Calculated properties

With PBE, we obtain for BiRuTi2O6 (R3) a mean density of states in a window of roughly ±0.2 eV centred on EF of 0.343 states/eV per atom.

With LDA, we obtain for Cu3Sn (P63/mmc) (-1% biaxial strain in the (0001) plane) a mean density of states in a window of roughly ±0.2 eV centred on EF of 0.248 states/eV per atom and an average in-plane stress (σxx + σyy)/2 (tensile > 0) of -1.948 GPa.

With PBE, we obtain for CrTiCN (R3m) a mean density of states in a window of roughly ±0.2 eV centred on EF of 0.637 states/eV per atom, an average vF of 2.771 10⁵ m/s, a spin polarization around the Fermi energy of 43.37 %, a maximum site-projected spin moment of 2.028 μB, an intraband plasma frequency ωp (isotropic average) of 4.915 eV and an intraband plasma energy for polarisation parallel to the basal plane of 4.721 eV.

With WC, we obtain for BaLaFe2O6 (Fm-3m) (-2% uniaxial strain along [111]) a mean density of states in a window of roughly ±0.2 eV centred on EF of 0.315 states/eV per atom, a spin polarization around the Fermi energy of -42.79 % and a maximum site-projected spin moment of 2.856 μB.

With PW91, we obtain for ZrTiInN (P-6m2) a mean density of states in a window of roughly ±0.2 eV centred on EF of 0.520 states/eV per atom.

Calculations on MgReN2 (P63/mmc) with PBEsol yield a mean density of states in a window of roughly ±0.2 eV centred on EF of 0.715 states/eV per atom.

With PBE, we obtain for ordered NiZnSb0.5As0.5 (P4mm) a mean density of states in a window of roughly ±0.2 eV centred on EF of 0.409 states/eV per atom.

Calculations on Pt6ZnSn (P4/mmm) (uniaxial strain ∥ [001]: +2.4%) with PBEsol yield a mean density of states in a window of roughly ±0.2 eV centred on EF of 0.739 states/eV per atom, a strain energy of 4.740 meV/atom and a tension-positive uniaxial stress of 4.139 GPa.

With RPBE, we obtain for 3R-LiTiS2 a mean density of states in a window of roughly ±0.2 eV centred on EF of 0.552 states/eV per atom and an average vF of 3.396 10⁵ m/s.

With PBE, we obtain for LaB6 (Pm-3m) (pressurized to 10 GPa) a mean density of states in a window of roughly ±0.2 eV centred on EF of 0.121 states/eV per atom.

With LDA, we obtain for ordered Hf0.5Ti0.5C (P4/mmm) a mean density of states in a window of roughly ±0.2 eV centred on EF of 0.146 states/eV per atom, a modulus of rigidity (Hill average) of 195.3 GPa, a Young's modulus E in the Hill approximation of 471.6 GPa, an elastic stiffness c11 of 520.2 GPa, an elastic stiffness c12 of 170.2 GPa and an elastic stiffness c13 of 112.9 GPa.

Calculations on IrNi3Si4 (Pm) (under biaxial strain of +0.75% in the (010) plane) with r²SCAN yield a mean density of states in a window of roughly ±0.2 eV centred on EF of 0.252 states/eV per atom, a strain energy of 0.721 meV/atom and an average in-plane stress (σxx + σyy)/2 (tensile > 0) of 1.091 GPa.